First-principles data

compound  symmetry  method  E_f [eV/atom]
NiCo2Si6  Immm  GGA-PBEsol  -0.6